Computed values

Calculations on Cl adsorbed on Si(100)-(2×1):Br, one Br per dimer atom (coverage 0.85 per nm²) with HSE06-D3//r2SCAN+rVV10 (remark: not checked against measurements) yield an energy of adsorption, negative when adsorption is favorable of -1.37 eV and an adsorption energy E_ads, with ½ E(Cl2) as the adsorbate reference of -0.06 eV.

Calculations on H2O on alpha-cristobalite SiO2(101) bearing 4.9 surface OCH3 groups per nm² (coverage 0.61 per nm², intact) with HSE06-D3//r2SCAN+rVV10 (remark: not checked against measurements; at best metastable, as a reacted form is lower in r2SCAN+rVV10) yield an energy of adsorption, negative when adsorption is favorable of -0.40 eV.

With r2SCAN+rVV10, we obtain for EtNH2 adsorbed on Ru(0001), with a full layer of H in fcc hollows (coverage 0.99 per nm², intact) (remark: not checked against measurements) an energy of adsorption, negative when adsorption is favorable of -0.65 eV.

Calculations on Ta(NtBu)(NEt2)3 adsorbed on bare α-Al2O3(0001) (coverage 0.73 per nm², intact) with HSE06-D3//r2SCAN+rVV10 (remark: not checked against measurements; partly dissociated, with a bond stretched by over 18%) yield an energy of adsorption, negative when adsorption is favorable of -4.41 eV.

With r2SCAN+rVV10, we obtain for Si(OEt)4 adsorbed on TiN(111), with a full layer of O in the places of the next N, and H on one O in three (coverage 0.62 per nm², intact) (remark: not checked against measurements; an idealized termination) an energy of adsorption, negative when adsorption is favorable of -1.28 eV.

Calculations on HCl on the hydroxylated (-111) facet of monoclinic-phase HfO2 bearing both terminal (2.3 nm⁻²) and bridging (2.3 nm⁻²) OH (coverage 0.76 per nm², intact) with HSE06-D3//r2SCAN+rVV10 (remark: not checked against measurements; at best metastable, as a reacted form is lower in r2SCAN+rVV10) yield an energy of adsorption, negative when adsorption is favorable of -0.60 eV.

With optB88-vdW//rev-vdW-DF2, we obtain for CH3Br adsorbed on the Mo(110) surface (remark: the same calculation in rev-vdW-DF2 missed its lab check) an Ead (negative = bound) of -0.93 eV and an E_f [CH4(g)/HBr(g)/H2(g) reference] of -0.20 eV.